GAM predicts that ordered Ca4Mg1.5Zn1.5 (space group Amm2) (remark: doubtful: it includes the strain energy of another functional's geometry) has an energy of mixing from Ca4Mg3 and Ca4Zn3 in the I4/mmm structure of -6.516 meV/atom.